First-principles data

Task: estimate the RPBE result for a cobalt adatom on nickel (111).
Answer: shortest distance to an Ni atom at the transition state of the lowest-barrier hop 2.23 Å, h_TS of the easiest hop (zero at the clean surface's outermost atom) 1.74 Å, q_Bader(TS), lowest-barrier hop 0.19 e and absolute Hirshfeld spin moment of the adatom at the saddle point of the easiest hop 2.24 μB

Task: estimate the DFT-PBEsol result for Ni/Ni(1 ML)/Cu(111) with the overlayer pseudomorphic, single adatom (remark: the added element's arrangement is assumed).
Answer: shortest interatomic distance to Ni at the equilibrium adsorption site (lowest in energy) 2.23 Å, elevation above the unadsorbed surface's outermost atom at the energetically lowest site 1.62 Å, Bader charge at the most stable site 0.09 e, absolute value of the Hirshfeld-projected spin moment on the adatom, most stable site 0.95 μB and ΔE(hcp − fcc) -0.027 eV

Task: estimate the r²SCAN+rVV10 result for a single Ir adatom on bare NiAl(110).
Answer: shortest distance to an Ni atom at the transition state of the lowest-barrier hop 2.26 Å, h_TS of the easiest hop (zero at the clean surface's outermost atom) 1.56 Å, q_Bader(TS), lowest-barrier hop -1.24 e and absolute Hirshfeld spin moment of the adatom at the saddle point of the easiest hop 0.82 μB